| compound | symmetry | case | functional | remark | result | measured |
|---|---|---|---|---|---|---|
| Zr-In compound ZrIn3 | I4/mmm | (114) surface, terminated by ZrIn3 over ZrIn3 | r²SCAN | - | tensile surface stress averaged over directions 2.3 N/m | - |
| 21R-SiC | - | N replacing C (NC), site at 0 0 0.13, multiplicity 3, Wyckoff letter a | r2SCAN with HSE06 band edges | - | transition level above valence band (+1/0) 2.67 eV; transition level below conduction band (+1/0) 0.07 eV | SiC (21R, R3m): defect level below the conduction band 0.04 eV (single crystal, for N, donor, thermal ionization energy at nitrogen concentration about 3e18 cm-3) |
| monoclinic HfO2 | P21/c | oxygen–hafnium divacancy (VO–VHf) | HSE | the host may rearrange around v_Hf–v_O(+2); a lower state of v_Hf–v_O(+2) may be missing; the host may rearrange around v_Hf(0) | binding energy (positive if they attract) (v_Hf(0) + v_O(+2) → v_Hf–v_O(+2)) 0.60 eV | - |
| (110)-oriented Sr4LiSi4N8F surface | P4nc | terminated by half a layer of N over Si, from the bulk band edges | r²SCAN | - | electron affinity 1.4 eV | - |